rhombohedral Ba₃Lu₄O₉ (R32); r2SCAN; magnetic moment: 0.00 μ_B/atom